Computed values

According to PET-OMat-S (machine-learned potential), CdCs₂ClI₃ [Immm, No. 71] (remark: without LO-TO splitting) has a highest optical phonon frequency at Γ of 139 cm-1.
According to PET-OMat-S (machine-learned potential), Ga₃Lu [I4/mmm, No. 139] (remark: without LO-TO splitting) has a highest optical phonon frequency at Γ of 184 cm-1.
At the PET-OMat-S (machine-learned potential) level, rubidium ferrate(VI) (Rb₂FeO₄) [Cmcm, No. 63] (remark: without LO-TO splitting) shows a highest optical phonon frequency at Γ of 842 cm-1.
At the GGA-PBEsol level, Li₅HCl₄ [I4/mmm, No. 139] (remark: without LO-TO splitting) shows a highest optical phonon frequency at Γ of 918 cm-1.
According to PET-OMAD-S (machine-learned potential), MoV₂Ge₂ [P4/mbm, No. 127] (remark: without LO-TO splitting) has a highest optical phonon frequency at Γ of 322 cm-1.
At the MACE-MPA-0 (machine-learned potential) level, Mg₄KPAs₂ [P4/mmm, No. 123] (remark: without LO-TO splitting) shows a highest optical phonon frequency at Γ of 286 cm-1.
At the EAM (force field) level, gamma titanium monoaluminide (+2.25% axial strain along [110] at fixed cross-section) (remark: without LO-TO splitting) shows a highest optical phonon frequency at Γ of 277 cm-1.
At the MACE-MPA-0 (machine-learned potential) level, GaFeMnW [F4̄3m, No. 216] (remark: without LO-TO splitting) shows a highest optical phonon frequency at Γ of 253 cm-1.
According to GAM, MnNiAl2 [P4/mmm] (remark: without LO-TO splitting) has a highest optical phonon frequency at Γ of 328 cm-1.
According to PET-OMat-S (machine-learned potential), Ti5Ta4Co [P4/mmm] (remark: without LO-TO splitting) has a highest optical phonon frequency at Γ of 279 cm-1.
At the PET-OMat-S (machine-learned potential) level, Co₁₂La [I4/mmm, No. 139] (remark: without LO-TO splitting) shows a highest optical phonon frequency at Γ of 326 cm-1.
According to MACE-MPA-0+D3(BJ) (machine-learned potential), Sn₂RbCsO₃ [R3̄m, No. 166] (remark: without LO-TO splitting) has a highest optical phonon frequency at Γ of 590 cm-1.
At the MACE-MPA-0 (machine-learned potential) level, Co₂Ta₃ [I4/mmm, No. 139] (remark: without LO-TO splitting) shows a highest optical phonon frequency at Γ of 167 cm-1.
At the GGA-PBEsol level, CoCu2Sn4 [C2/m] (remark: without LO-TO splitting) shows a highest optical phonon frequency at Γ of 255 cm-1.
At the HSE level, ZnRhMg₅ [P4/mmm, No. 123] (remark: without LO-TO splitting) shows a highest optical phonon frequency at Γ of 292 cm-1.
According to MACE-MPA-0 (machine-learned potential), Rh3GaGe2 [P6/mmm] (remark: without LO-TO splitting) has a highest optical phonon frequency at Γ of 246 cm-1.
At the PET-OMat-S (machine-learned potential) level, B2 MoTa (at the lattice parameters of MoW) (remark: without LO-TO splitting) shows a highest optical phonon frequency at Γ of 241 cm-1.
At the MACE-MPA-0 (machine-learned potential) level, Bi₂TiSb [Cmc2₁, No. 36] (remark: without LO-TO splitting) shows a highest optical phonon frequency at Γ of 185 cm-1.
At the HSE03+SOC level, NbAgSi2 [P4/nmm] (remark: without LO-TO splitting) shows a highest optical phonon frequency at Γ of 387 cm-1.
At the PET-OMat-S (machine-learned potential) level, MnNi₃Fe₄ [Pmmm, No. 47] (remark: without LO-TO splitting) shows a highest optical phonon frequency at Γ of 283 cm-1.
At the MACE-MPA-0 (machine-learned potential) level, W₄Nb₅ [I4/mmm, No. 139] (remark: without LO-TO splitting) shows a highest optical phonon frequency at Γ of 236 cm-1.
According to LDA, ordered Si₀.₅Sn₀.₅ [P6₃mc, No. 186] (remark: without LO-TO splitting) has a highest optical phonon frequency at Γ of 349 cm-1.
At the SevenNet-0 (machine-learned potential) level, Zn₂BaRb₂S₄ [C2/m, No. 12] (remark: without LO-TO splitting) shows a highest optical phonon frequency at Γ of 282 cm-1.
According to SevenNet-0 (machine-learned potential), Mo12IrRh3 [Fm-3] (remark: without LO-TO splitting) has a highest optical phonon frequency at Γ of 222 cm-1.